Computed values

[TASK] CdNiC₂O₆ [R3̄], biaxially strained by +2% in the (0001) plane: calculated band gap = 2.78 eV
[revPBE0] Ba3PbZr2O9 [P-3m1]: calculated band gap = 5.35 eV
[HISS] V2WIn [P4/mmm]: calculated band gap = 0.00 eV
[HISS] BeZn₃Se₃Te [Pmm2]: calculated band gap = 2.76 eV
[HSEsol] YbNi₄Au [F4̄3m]: calculated band gap = 0.00 eV
[r2SCANh] Cu₂CdGeSe₃Te [Cm], ε_[010] = -0.5%, uniaxial: calculated band gap = 0.68 eV
[HSE] CdV₂O₆ (cadmium metavanadate) [Amm2]: calculated band gap = 3.43 eV
[LDA (VWN)] NiCu₂ [I4/mmm], in the NiAu₂ lattice: calculated band gap = 0.00 eV